r2SCAN meta-GGA gives ordered LaGe<sub>1.5</sub>Si<sub>0.5</sub> (Fmmm, No. 69) a shortest Ge–Si distance of 2.42 angstrom and a shortest La–Ge distance of 3.20 angstrom. r2SCAN+rVV10 predicts that C<sub>8</sub>H<sub>10</sub>Cl<sub>3</sub>PTi (P-1, No. 2) has a shortest C–H distance of 1.08 angstrom, a shortest C–C distance of 1.40 angstrom, a shortest C–P distance of 1.77 angstrom and a shortest Ti–Cl distance of 2.23 angstrom. r2SCAN+rVV10 predicts that C<sub>6</sub>H<sub>6</sub>MnO<sub>6</sub>S (Pnma, No. 62) has a shortest H–O distance of 0.98 angstrom, a shortest H–C distance of 1.08 angstrom, a shortest C–O distance of 1.26 angstrom, a shortest C–C distance of 1.39 angstrom, a shortest C–S distance of 1.71 angstrom and a shortest Mn–O distance of 2.14 angstrom. r2SCAN meta-GGA predicts that CaMg(SO4)2 (P-3m1) has a shortest S–O distance of 1.47 angstrom, a shortest Mg–O distance of 2.04 angstrom and a shortest Ca–O distance of 2.49 angstrom. r2SCAN meta-GGA gives K<sub>2</sub>Ti<sub>8</sub>O<sub>17</sub> (C2/m, No. 12) a shortest Ti–O distance of 1.76 angstrom and a shortest K–O distance of 2.67 angstrom. r2SCAN meta-GGA gives ScFe<sub>2</sub>CP (Cmcm, No. 63) a shortest Fe–C distance of 1.79 angstrom, a shortest Fe–P distance of 2.27 angstrom and a shortest Sc–C distance of 2.41 angstrom. r2SCAN meta-GGA gives half-Heusler TaCoSn a shortest Co–Sn distance of 2.56 angstrom and a shortest Ta–Co distance of 2.56 angstrom. r2SCAN+rVV10 gives CsLiCe2S4 (Cmcm) a shortest Li–S distance of 2.41 angstrom, a shortest Ce–S distance of 2.82 angstrom and a shortest Cs–S distance of 3.47 angstrom. r2SCAN meta-GGA predicts that Ni<sub>2</sub>Cu<sub>3</sub>Ga (Cmcm, No. 63) has a shortest Cu–Cu distance of 2.47 angstrom and a shortest Ni–Ga distance of 2.47 angstrom. r2SCAN meta-GGA gives LaPt<sub>4</sub>Sn (F-43m, No. 216) a shortest Pt–Pt distance of 2.71 angstrom, a shortest Pt–Sn distance of 3.19 angstrom and a shortest La–Pt distance of 3.20 angstrom. r2SCAN meta-GGA predicts that Sc<sub>2</sub>MgGa<sub>9</sub> (P4/mmm, No. 123) has a shortest Ga–Ga distance of 2.88 angstrom, a shortest Sc–Ga distance of 2.88 angstrom and a shortest Mg–Ga distance of 2.89 angstrom. r2SCAN+rVV10 gives KGeSb (R3m, No. 160) a shortest Ge–Sb distance of 2.72 angstrom and a shortest K–Ge distance of 3.41 angstrom. r2SCAN meta-GGA gives CrNi<sub>2</sub> (Cmcm, No. 63) a shortest Ni–Ni distance of 2.45 angstrom and a shortest Cr–Ni distance of 2.46 angstrom. r2SCAN meta-GGA gives Y<sub>4</sub>IrPd<sub>3</sub> (Pmm2, No. 25) a shortest Y–Ir distance of 2.80 angstrom, a shortest Pd–Pd distance of 2.84 angstrom and a shortest Y–Pd distance of 2.88 angstrom. r2SCAN+U gives AgCrMo<sub>2</sub>O<sub>8</sub> (P-3m1, No. 164) a shortest Mo–O distance of 1.72 angstrom, a shortest Cr–O distance of 1.96 angstrom and a shortest Ag–O distance of 2.54 angstrom. r2SCAN+rVV10 gives C<sub>24</sub>H<sub>20</sub>BrNO<sub>3</sub> (P1, No. 1) a shortest C–H distance of 1.08 angstrom, a shortest C–O distance of 1.21 angstrom, a shortest C–N distance of 1.36 angstrom, a shortest C–C distance of 1.39 angstrom and a shortest C–Br distance of 1.90 angstrom. r2SCAN meta-GGA gives TiCoAl (Pnma, No. 62) a shortest Ti–Co distance of 2.30 angstrom and a shortest Co–Al distance of 2.39 angstrom. r2SCAN meta-GGA predicts that ordered MgIn<sub>1.5</sub>Ga<sub>0.5</sub> (Pmm2, No. 25) has a shortest In–Ga distance of 2.84 angstrom, a shortest Mg–Ga distance of 2.92 angstrom, a shortest In–In distance of 3.02 angstrom and a shortest Mg–Mg distance of 3.11 angstrom. r2SCAN+rVV10 gives TaNiS<sub>3</sub> (P2<sub>1</sub>/m, No. 11) a shortest Ni–S distance of 2.17 angstrom and a shortest Ta–S distance of 2.33 angstrom. r2SCAN meta-GGA predicts that La4PtS7 (C2/m) has a shortest Pt–S distance of 2.35 angstrom and a shortest La–S distance of 2.75 angstrom. r2SCAN+rVV10 gives Fr<sub>2</sub>SiS<sub>4</sub> (C2/m, No. 12) a shortest Si–S distance of 2.05 angstrom, a shortest S–S distance of 2.10 angstrom and a shortest Fr–S distance of 3.56 angstrom. r2SCAN meta-GGA gives TiWB<sub>3</sub> (Cmcm, No. 63) a shortest B–B distance of 1.75 angstrom, a shortest W–B distance of 2.32 angstrom and a shortest Ti–B distance of 2.37 angstrom. r2SCAN meta-GGA gives Ta<sub>2</sub>MnPd<sub>8</sub> (C2/m, No. 12) a shortest Ta–Pd distance of 2.64 angstrom and a shortest Mn–Pd distance of 2.73 angstrom. r2SCAN meta-GGA gives Nb<sub>2</sub>Rh<sub>2</sub>GaSb (I-42d, No. 122) a shortest Nb–Rh distance of 2.57 angstrom, a shortest Rh–Ga distance of 2.61 angstrom and a shortest Rh–Sb distance of 2.64 angstrom.